| formula | space group | method | compression modulus [GPa] |
|---|---|---|---|
| Th3Pd5-type Y$_3$Si$_5$ | - | DFT-r2SCAN | 79 |
| BeIrSbSe$_2$ | Pca2$_1$, #29 | r2SCAN+rVV10 | 116 |
| CaMn$_4$O$_5$ | I4/m, #87 | r2SCAN+U | 149 |
| Na$_2$Zn$_{15}$Al$_2$ | R$\bar{3}$m, #166 | DFT-PBEsol | 71 |
| Ni$_{11}$O$_{12}$ | P3$_1$12, #151 | r2SCAN+U | 188 |
| LiVN$_2$ | I$\bar{4}$2d, #122 | DFT-r2SCAN | 92 |
| LiSnBi$_3$ | R3m, #160 | DFT-r2SCAN | 26 |
| Ag$_4$AsPS$_6$ | Cm, #8 | DFT-r2SCAN | 47 |
| NiPdO$_2$ | I4$_1$22, #98 | r2SCAN+U | 166 |
| CaIn$_2$Se$_2$ | R$\bar{3}$m, #166 | r2SCAN+rVV10 | 40 |
| TmZr$_2$Pt$_2$AgSn$_3$ | P3m1, #156 | r2SCAN+rVV10 | 124 |
| Ba2CaBi2 | I-42d | r2SCAN+rVV10 | 26 |
| Zr$_5$Si$_4$O$_2$S$_4$ | I4mm, #107 | DFT-r2SCAN | 143 |
| TaV5Si2 | P-4m2 | DFT-r2SCAN | 202 |
| Li$_2$CdSiTe$_4$ | I$\bar{4}$, #82 | DFT-r2SCAN | 28 |
| Ge$_5$Te$_4$I | R$\bar{3}$m, #166 | r2SCAN+rVV10 | 47 |
| PbFe$_2$O$_4$ | Ama2, #40 | r2SCAN+U | 61 |
| SrThV2O8 | I-4 | r2SCAN+U | 132 |
| CdZnI$_4$ | P$\bar{4}$3n, #218 | DFT-r2SCAN | 5 |
| MgBeGe$_2$As$_4$ | I$\bar{4}$, #82 | DFT-r2SCAN | 67 |
| BaAl$_4$GeTe$_8$ | C2, #5 | DFT-r2SCAN | 17 |
| Ni8FeMgHo6Sb8 | No. 216 | DFT-r2SCAN | 100 |
| ScZrN$_2$ | P4/mmm, #123 | DFT-PBEsol | 243 |
| BaSrV$_2$O$_6$ | P6$_3$/mmc, #194 | DFT-r2SCAN | 139 |